Compound; Space group; System; Method; Mean atomic volume [A^3/atom]
SnMgSe2; Pmc21; -; r2SCAN meta-GGA; 32.2
Pt4Rh; I4/m; -; SevenNet-l3i5 (machine-learned potential); 15.4
PtRhNi; P3m1; -; SevenNet-0 (machine-learned potential); 13.8
ZrSSe; P63mc; -; rev-vdW-DF2; 24.1
BaPbRhGe2; I4mm; -; DFT-LDA; 22.6
W2Mo2CrN5; P3m1; +0.75% uniaxial strain along [0001]; PET-OMat-S (machine-learned potential); 10.0
SbGaO3; Cm; -; OFR2; 12.9
La2Sb2Te3; R-3m; -; rVV10; 34.7
Cr4AlN3; P63/mmc; -; DFT (PBEsol); 9.7
C5H4F2OS2; C2/c; +1.5% biaxial strain in the (100) plane; r²SCAN+D3(BJ); 13.1
In5N2PAs2; R3m; -; DFT (PBEsol); 22.1
K2BaSnI6; R3; at 2 GPa; DFT (PBEsol); 41.4
ordered Sn0.75Ge0.25O2; C222; -; SevenNet-l3i5+D3(BJ) (machine-learned potential); 13.1
Mg6TiO8; Fm-3m; -1% uniaxial strain along [001]; r2SCAN meta-GGA; 9.9
Ga5NPAs3; P1; Cm order with 37% unlike pairs; HSE06 hybrid DFT; 19.6
TlCu2InCl6; R-3; -2.25% uniaxial strain along [11-20]; DFT (PBEsol); 26.9
Zr4SnC2Se; P-6m2; -; r2SCAN meta-GGA; 17.3
HfSnPtTe6; P3m1; at 4.5 GPa; rev-vdW-DF2; 26.7
ordered Mg0.5Cd0.25Zn0.25S; P3m1; +2.4% biaxial strain in the (0001) plane; DFT (PBEsol); 22.8
Ru3Ni; Pmm2; -0.75% biaxial strain in the (001) plane; CHGNet 0.3.0 (machine-learned potential); 13.2
TiSn3S6Se2; C2; +0.8% biaxial strain in the (100) plane; r2SCAN meta-GGA; 24.0
ordered BCl0.5Br2.5; Pm; -; r²SCAN+D3(BJ); 29.9
Mo2NiPt; Pmm2; at 6 GPa; SevenNet-0 (machine-learned potential); 14.2
Pd3Fe7; C2/m; spins alternating (010) planes; r2SCAN meta-GGA; 13.2